DFT results

Q: What does r2SCAN meta-GGA give for Ti5Ta2Pd (space group Fmm2)?
A: The near-Fermi-level density of states (DOS, window half-width ≈ 0.4 eV) is 1.249 states/eV per atom.

Task: estimate the r²SCAN+rVV10 result for Sc3Rh (space group Pnma).
Answer: near-Fermi-level density of states (DOS, window half-width ≈ 0.4 eV) 0.897 states/eV per atom

Q: What does HSE12 give for YbPtSb (space group F-43m)?
A: The near-Fermi-level density of states (DOS, window half-width ≈ 0.4 eV) is 0.707 states/eV per atom.

Q: What does DFT-LDA give for La2Pt3HfGe4 (space group P-4m2)?
A: The near-Fermi-level density of states (DOS, window half-width ≈ 0.4 eV) is 0.399 states/eV per atom.

Task: estimate the r²SCAN+D3(BJ) result for a neutral missing sulfur atom (site 2 of 4) in Hf3NbS8 (space group P-3m1) (supercell of 36 atoms).
Answer: near-Fermi-level density of states (DOS, window half-width ≈ 0.4 eV) 0.196 states/eV per atom

Task: estimate the rev-vdW-DF2 result for TaSnPt2Se8 (space group Pm).
Answer: near-Fermi-level density of states (DOS, window half-width ≈ 0.4 eV) 0.276 states/eV per atom

Task: estimate the HSE03 result for W substituting for Zr in Zr3Mo3N4 (space group R32) (1 in 12).
Answer: near-Fermi-level density of states (DOS, window half-width ≈ 0.4 eV) 0.431 states/eV per atom

Task: estimate the r²SCAN+SOC result for a neutral missing scandium atom (site 3 of 5) in Sc12GaAl3 (space group P4/mmm) (supercell of 32 atoms).
Answer: near-Fermi-level density of states (DOS, window half-width ≈ 0.4 eV) 1.238 states/eV per atom

Q: What does DFT (PBEsol) give for Mg3AuZn8 (space group R3m)?
A: The near-Fermi-level density of states (DOS, window half-width ≈ 0.4 eV) is 0.251 states/eV per atom, the Voigt–Reuss–Hill shear modulus is 40.52 GPa, the modulus of elasticity (Hill average) is 104.9 GPa, the elastic stiffness constant C11 is 147.7 GPa, the elastic stiffness constant C12 is 59.96 GPa and the elastic stiffness constant C13 is 46.62 GPa.

Q: What does DFT (PBEsol) give for a neutral Pd vacancy in Zr4PdAu (space group P4/mmm) (24-atom cell)?
A: The near-Fermi-level density of states (DOS, window half-width ≈ 0.4 eV) is 0.727 states/eV per atom.

Q: What does r2SCAN meta-GGA give for a neutral Zr interstitial in Zr6CoAs2 (space group P31m) (27-atom cell)?
A: The near-Fermi-level density of states (DOS, window half-width ≈ 0.4 eV) is 0.786 states/eV per atom.

Q: What does optB88-vdW give for La2Pd3RuGe4 (space group P-4m2)?
A: The near-Fermi-level density of states (DOS, window half-width ≈ 0.4 eV) is 0.502 states/eV per atom.

Task: estimate the HSE03 result for Mg2RuSn (space group P63/mmc) (remark: doubtful: the average over energy may be far from the value at the Fermi level itself, and can even change the other way).
Answer: near-Fermi-level density of states (DOS, window half-width ≈ 0.4 eV) 0.526 states/eV per atom

Task: estimate the r2SCAN meta-GGA result for arsenic on the silicon site (site 3 of 3) in Sc2CoPt3Si4 (space group P-4m2) (1 of 16 replaced).
Answer: near-Fermi-level density of states (DOS, window half-width ≈ 0.4 eV) 0.440 states/eV per atom

Q: What does AM05 give for AuAgIn (space group I4mm)?
A: The near-Fermi-level density of states (DOS, window half-width ≈ 0.4 eV) is 0.325 states/eV per atom.

Q: What does r²SCAN+rVV10+SOC give for IrPd3As8 (space group R-3)?
A: The near-Fermi-level density of states (DOS, window half-width ≈ 0.4 eV) is 0.313 states/eV per atom.